First-principles data

cubic SrPtGe(001) surface [P213] (13.2 Å thick film) was studied in PBEsol, where its γ_surf equals 1.10 J/m^2.

The (100) surface of GaAl4As5 [I-4m2] (8.0 Å film) was studied in LDA (remark: doubtful: it includes the strain energy of another functional's geometry), where its γ_surf equals 0.87 J/m^2.

Within LDA, orthorhombic HfNiGe2(100) surface [Pmn21] (5.8 Å thick film) (remark: doubtful: it includes the strain energy of another functional's geometry) is found to have a γ_surf of 1.63 J/m^2.

Within N12, the (010) surface of Ga2BiSbO8 [Cmmm] (10.0 Å film) (remark: doubtful: it includes the strain energy of another functional's geometry) is found to have a γ_surf of 0.51 J/m^2.

Within PBEsol, the (001) surface of In8GaBi2 [Immm] (8.1 Å film) is found to have a γ_surf of 0.51 J/m^2.

monoclinic Hg2As3Br(100) surface [C2/c] (8.0 Å thick film) was studied in MACE-MPA-0 (machine-learned potential), where its γ_surf equals 0.18 J/m^2.

orthorhombic WCrB(100) surface [Pnma] (8.8 Å thick film) was studied in PBEsol, where its γ_surf equals 3.74 J/m^2.

Within r2SCAN, the (001) surface of Ag4TeO5 [I4/m] (3.9 Å film) is found to have a γ_surf of 0.65 J/m^2.

Within AM05, hexagonal Ti3Pd3Ge2Si(10-10) surface [P-62m] (5.7 Å thick film) (remark: doubtful: it includes the strain energy of another functional's geometry) is found to have a γ_surf of 2.21 J/m^2.

tetragonal LaGa3Al(100) surface [I4mm] (11.2 Å thick film) was studied in LDA (remark: doubtful: it includes the strain energy of another functional's geometry), where its γ_surf equals 0.81 J/m^2.

Within PBEsol, the (101) surface of Rh4Ni [I4/m] (9.4 Å film) is found to have a γ_surf of 2.94 J/m^2.

Within r2SCAN, tetragonal ZrMnPt2(100) surface [I4/mmm] (12.0 Å thick film) is found to have a γ_surf of 1.79 J/m^2.

rhombohedral ordered CdS0.8Se0.2(11-20) surface [R-3m] (5.8 Å thick film) was studied in vdW-DF (remark: doubtful: it includes the strain energy of another functional's geometry), where its γ_surf equals 0.71 J/m^2.

Within PBEsol, tetragonal ordered Sr0.75Ca0.25S(110) surface [P4/mmm] (5.9 Å thick film) is found to have a γ_surf of 0.43 J/m^2.

monoclinic MgCd4SeTe4(010) surface [Cm] (9.1 Å thick film) was studied in PBEsol, where its γ_surf equals 0.29 J/m^2.

Within HSE06, monoclinic Li2PbO3(010) surface [C2/c] (4.6 Å thick film) is found to have a γ_surf of 1.49 J/m^2.

Within mBEEF, hexagonal Y3RhPd2Sn3(10-10) surface [P-62m] (19.5 Å thick film) (remark: doubtful: it includes the strain energy of another functional's geometry) is found to have a γ_surf of 1.32 J/m^2.

Within HSE06, cubic TaNbWRu(110) surface [F-43m] (4.5 Å thick film) (remark: doubtful: it includes the strain energy of another functional's geometry) is found to have a γ_surf of 2.99 J/m^2.

Within r2SCAN, orthorhombic MoPd2(100) surface [Cmcm] (16.4 Å thick film) is found to have a γ_surf of 2.34 J/m^2.

Within HSE06, the (100) surface of CaRh2GaSi [I4mm] (6.2 Å film) (remark: doubtful: it includes the strain energy of another functional's geometry) is found to have a γ_surf of 1.68 J/m^2.

tetragonal CaCu2Al2(100) surface [P4/nmm] (6.2 Å thick film) was studied in HSE06 (remark: doubtful: it includes the strain energy of another functional's geometry), where its γ_surf equals 1.09 J/m^2.

Within SevenNet-l3i5 (machine-learned potential), orthorhombic FeCoNi3(001) surface [Cmcm] (13.9 Å thick film) is found to have a γ_surf of 2.25 J/m^2.

Within r2SCAN+rVV10+SOC, tetragonal HfRuPtSi2(100) surface [I-4m2] (5.9 Å thick film) (remark: doubtful: it includes the strain energy of another functional's geometry) is found to have a γ_surf of 2.49 J/m^2.

The (010) surface of orthorhombic Cu2GeSe3 [Imm2] (5.8 Å film) was studied in PET-MAD-S 1.6 (machine-learned potential), where its γ_surf equals 0.31 J/m^2.

Within HSE06, tetragonal TaRuCo2(100) surface [I4/mmm] (3.7 Å thick film) (remark: doubtful: it includes the strain energy of another functional's geometry) is found to have a γ_surf of 1.85 J/m^2.

Within r2SCAN+SOC, cubic MgScAu2(110) surface [Fm-3m] (7.0 Å thick film) (remark: doubtful: it includes the strain energy of another functional's geometry) is found to have a γ_surf of 1.12 J/m^2.

Within PBEsol, orthorhombic MgSc6Ir5(001) surface [Immm] (6.9 Å thick film) is found to have a γ_surf of 1.90 J/m^2.

Within MACE-MPA-0 (machine-learned potential), triclinic Cu3Nb2O8(001) surface [P-1] (11.5 Å thick film) (remark: not the ground state) is found to have a γ_surf of 0.70 J/m^2.

Within MACE-MPA-0 (machine-learned potential), monoclinic GaAlNSb(010) surface [Cc] (7.5 Å thick film) is found to have a γ_surf of 0.45 J/m^2.

rhombohedral Fe4Ni(10-11) surface [R-3m] (8.4 Å thick film) was studied in r2SCAN, where its γ_surf equals 2.40 J/m^2.

orthorhombic YZr5Zn6(001) surface [Immm] (21.2 Å thick film) was studied in r2SCAN, where its γ_surf equals 1.80 J/m^2.

trigonal FeCo8Ni3(10-10) surface [P-31m] (11.1 Å thick film) was studied in HSE06 (remark: doubtful: it includes the strain energy of another functional's geometry), where its γ_surf equals 1.74 J/m^2.